DFT results

Task: estimate the PET-OMat-S (machine-learned potential) result for Al₆NbPt₃Ta₂ (Cmmm).
Answer: arithmetic mean of the Voigt and Reuss shear moduli 54.77 GPa, isotropic Young's modulus in the Voigt–Reuss–Hill (VRH) scheme 147.6 GPa, highest Γ-point phonon frequency of the simulation cell 323.2 cm^-1, Poisson's ratio (Hill) 0.347, longitudinal acoustic velocity (polycrystalline average) 4.705 km/s and transverse elastic wave velocity in the polycrystal 2.277 km/s